First-principles data

| compound | system | method | remark | length of the shortest zinc–oxygen bond [Å] | longest Zn–O bond [Å] |
|---|---|---|---|---|---|
| hydroxylated wurtzite ZnO(0001), with 5.6 bridging OH per nm² | surface Zn atom (bonded to 4 O; 1.3 Å below the adsorbate-free surface's top heavy atom; one of 3 alike) beside reacted ZnEt2 (split into C2H5Zn (on O) and C2H5 (on Zn)), coverage 0.92 per nm² | r2SCAN+rVV10 | the slab has an unscreened polarization field; other products may be lower | 1.95 | 2.12 |